Computed values

crystal	case	method	remark	segregation energy relative to a substitutional site in bulk MoSi2 (negative = favorable segregation) [eV]
substitutional Cl on Mo sites at the (114)[1-10] symmetric tilt grain boundary of C11b-MoSi2	on a Mo site at a distance of 1.6 Å from the grain boundary plane, 1 solute atom per 0.81 nm² of boundary	r²SCAN	not checked against measurements; the solute relaxes over 1 Å off that site	-1.66